Q: What does r2SCAN+rVV10 give for the reaction P-O + H2O → P-OH + H-O of one molecule with one P-O bond in PSG with a cation fraction P/(P + Si) of 1/9 (model Si32P4O74) (molecule still unreacted next to one typical bond of 1.57 Å, first shell of 4 O around the attacked P and 1 P + 1 Si around the departing O, whose bond angle is 132°) (remark: the glass is a bond-switching model)?
A: The Bader charge of the attacked P is 3.76 e, the Bader charge of the leaving O is -1.59 e, the Bader charge of the molecule's O is -1.27 e and the Bader charge of the transferred H is 0.66 e.

Task: estimate the r2SCAN+rVV10 result for the reaction P-O + HF → P-F + H-O of one molecule with one P-O bond in borophosphosilicate glass (BPSG) with 3 B and 2 P atoms per 14 Si atoms (Si28B6P4O75 cell) (reacted state of one typical bond of 1.56 Å, first shell of 4 O around the attacked P and 1 P + 1 Si around the departing O, whose bond angle is 134°) (remark: the glass is a bond-switching model).
Answer: Bader charge of the attacked P 3.78 e, Bader charge of the leaving O -1.51 e, Bader charge of the molecule's F -0.82 e and Bader charge of the transferred H 0.70 e